First-principles data

PBE predicts that LiCd3 in Pm-3m, no. 221 (remark: doubtful) has a D(E) averaged from about 0.4 eV below to about 0.4 eV above E_F of 0.349 states/eV per atom.
LDA predicts that the dhcp cobalt metal(0001) surface (9.9 Å film) has a D(E) averaged from about 0.2 eV below to about 0.2 eV above E_F of 1.002 states/eV per atom, a spin polarization around the Fermi energy of -59.10 % and a maximum local spin moment of 1.661 Bohr magnetons.
r2SCAN gives Al7InP3As2Sb3 in Pm, no. 6 a ρ of 3.807 g/cm^3, an average nearest-neighbour interatomic distance of 2.452 angstrom, an a of 7.143 angstrom, a b-axis length of 8.239 angstrom, a c lattice constant of 7.154 angstrom and a lattice angle β of the conventional cell of 109.2 deg.
PBE gives the BiAuO3(0 1 0) surface in Ama2, no. 40 (19.8 Å film) a VBM depth below vacuum of 5.4 eV.